MoF6(g) + 3/2 CH3OH(g) → Mo(s) + 3/2 CO(g) + 6 HF(g) / RPBE//rev-vdW-DF2 (remark: this method missed its lab check, putting depositions too far uphill) / electronic reaction energy ΔE_r: 3.28 eV / reaction free energy ΔG(T = 200 °C, p_i = 1 bar for each gas): -0.36 eV / reaction free energy ΔG(T = 300 °C, p_i = 1 bar for each gas): -1.05 eV / reaction free energy ΔG(T = 400 °C, p_i = 1 bar for each gas): -1.75 eV
reaction 4 Zn(C2H5)2(g) + RuCl4(g) → Ru(s) + 4 Zn(C2H5)Cl(g) + 4 C2H4(g) + 2 H2(g) / r2SCAN+rVV10//rev-vdW-DF2 (remark: this method missed its lab check, putting depositions too far uphill) / electronic reaction energy ΔE_r: -2.13 eV / reaction free energy ΔG(T = 200 °C, p_i = 1 bar for each gas): -5.86 eV / reaction free energy ΔG(T = 300 °C, p_i = 1 bar for each gas): -6.52 eV / reaction free energy ΔG(T = 400 °C, p_i = 1 bar for each gas): -7.18 eV
the reaction Rh(hfac)(CO)2(g) + 5/4 N2H4(g) → Rh(s) + CF3CHO(g) + 2 HCN(g) + 3 CO(g) + 1/4 N2(g) + 3 HF(g), hfac: hexafluoroacetylacetonate / r2SCAN+rVV10//rev-vdW-DF2 (remark: this method missed its lab check, putting depositions too far uphill) / electronic reaction energy ΔE_r: 4.08 eV / reaction free energy ΔG(T = 200 °C, p_i = 1 bar for each gas): -1.78 eV / reaction free energy ΔG(T = 300 °C, p_i = 1 bar for each gas): -2.87 eV / reaction free energy ΔG(T = 400 °C, p_i = 1 bar for each gas): -3.95 eV